ωB97M-V//ωB97X-D3(BJ) run on breakup of the free negative ion SiOI2⁻ into SiI2⁻ and O fragments (remark: not checked against measurements) finished: energy change on dissociation at 0 K = 5.87 eV
r²SCAN on HSE06 geometries run on α-quartz SiO2 (P3221), B on Si's site next to interstitial H, charge +1, spin 1/2, about C1 symmetry (remark: HSE06, which gave the structure, may spread the hole too far) finished: integrated spin density summed over all B sites = -0.02 electrons, integrated spin density summed over all H sites = 0.00 electrons, integrated spin density summed over all O sites = 1.03 electrons, integrated spin density summed over all Si sites = -0.01 electrons
r²SCAN+rVV10 run on one Mo atom on free-standing monolayer 1H-MoS2 with one S vacancy in the upper face (remark: this method missed its lab check) finished: adsorption energy at the most stable site, relative to the isolated atom (positive = bound) = 3.69 eV, saddle-point energy for permeation relative to the free atom = 0.04 eV, E_f at the lowest-energy site (μ_Mo = bulk Mo) = 2.30 eV, energy relative to bulk Mo at the transition state for passing through = 6.03 eV, energy of the lowest-energy site referenced to the adatom on the pristine sheet = -2.51 eV, transition-state energy for passing through the sheet, relative to an adatom on the pristine sheet = 1.22 eV
rev-vdW-DF2//r²SCAN+rVV10 run on fluorinated (111)-oriented slab of bixbyite In2O3 with 3.4 × 10¹⁴ fluorine atoms per cm², reaction In* + 3 F* + HI(g) → In vacancy + InF2I(g) + HF(g) at a top In atom (originally bonded to 3 O and 3 F), 1.78 nm² surface cell (remark: r2SCAN+rVV10 missed its lab check on which materials etch) finished: energy of the overall reaction per atom removed = 4.52 eV
HSE06 on r²SCAN geometries run on amorphous phase of In-Ga-Zn-O with 3:1:2 cation stoichiometry, In atom (bonded to 6 O at 2.09 to 2.63 Å), pristine, quenched model 4 (remark: such values missed their lab check, which had only other elements; a learned potential made the glass) finished: ¹¹⁵In nuclear quadrupole coupling constant (C_Q) = 310 MHz
r2SCAN meta-GGA run on amorphous In-Ga-Zn oxide (In:Ga:Zn = 1:1:2), O atom (bonded to 1 In and 2 Ga; 3.41 Å from the defect) at an O vacancy holding one H (charge -1; as H on metal; the missing O was bonded to 2 Ga and 1 Zn; nearest metals In at 1.8 Å, Zn at 2.1 Å, Ga at 2.7 Å, In at 3.0 Å and Ga at 3.1 Å) (remark: such values missed their lab check; a learned potential made the glass; it may ionize in a larger cell; metals trap two of the electrons, and in HSE06 such forms are almost never as stable as charge +1) finished: C_Q(¹⁷O) = -3.38 MHz, EFG asymmetry parameter η = 0.72
r2SCAN meta-GGA run on F at the Σ5 (001) twist grain boundary in fcc Rh, one solute atom per 0.72 nm² (remark: only its sign was checked against measurements) finished: ΔW_sep per solute atom (Rice-Wang), as-cleaved solute site, negative for embrittlement = -2.09 eV, change in work of separation per unit area (solute left in its as-cleaved position) = -0.46 J/m^2
PBEsol + Boltzmann transport with a constant relaxation time run on LuNiP (P63/mmc), r2SCAN structure (remark: the same calculation in r2SCAN missed its lab check on Hall coefficients for a constant mean free path) finished: weak-field ordinary Hall coefficient at 295 K with the magnetic field along the a axis = -1.11 ×10⁻¹⁰ m³/C, low-field ordinary Hall coeff. (295 K, B ∥ c, n-type negative) = 8.96 ×10⁻¹⁰ m³/C, 295 K ordinary Hall coeff. (low field, avg. over directions, − for electrons, + for holes) = 2.25 ×10⁻¹⁰ m³/C
B2GP-PLYP-D3(BJ)//ωB97X-D3(BJ) run on appearance of O⁺ from gaseous SnO(OH) under electron impact (co-products: Sn(OH) + 2 e⁻) (remark: not checked against measurements) finished: thermodynamic threshold (T = 0 K) = 17.10 eV
CCSD(T)//PBE0-D3(BJ) run on gas-phase reaction LaI3 + NH3 → LaI2(NH2) + HI (remark: not checked against measurements) finished: reaction enthalpy at 298 K = 108.4 kJ mol⁻¹
RPBE//rev-vdW-DF2 run on Mo(CO)2(NO)(ads) → Mo(CO)2(ads) + NO(ads) on Mo(110) (remark: the barrier may be far too high, as the path may not begin at the reactant's lowest pose; no saddle, as the path falls straight to the products) finished: ΔE_max of the proposed path vs. adsorbed reactant = 0.44 eV
HSE06 ΔSCF on r²SCAN+rVV10 geometries run on fluorinated (001) surface of monoclinic HfO2 with a bridging F coverage of 7.6 nm⁻², surface Hf atom (bonded to 4 O and 2 F, and to O of the adsorbate; 0.9 Å below the adsorbate-free surface's top heavy atom) beside intact adsorbed MoO2Cl2, coverage 0.95 × 10¹⁴ cm⁻² (remark: its lab check passed, but had no case like this; one of several forms of this termination; the surface is metastable, as it has a lower form; partly dissociated, with a bond stretched by over 18%; less sure for a transition metal in a compound) finished: Hf 4f7/2 chemical shift referenced to the substrate's own Hf 4f7/2 line = 0.10 eV